Calculated properties

| compound | symmetry | system | theory | magnetic moment per atom [μB per atom] |
|---|---|---|---|---|
| MnO4Zr | P2_1/c | - | LMBJ | 0.00 |
| Co2GeRe | Fm-3m | keeping the MnCo2Ge lattice | DFT-r2SCAN | 1.18 |